trigonal NbWS3Te (P3m1), ε_biax = +0.8% in the (0001) plane / PBE+D3(BJ) / volume 20 Å³ per atom
trigonal ZrPt2Se6 (P-3m1) / PBE+D3(BJ) / volume 21 Å³ per atom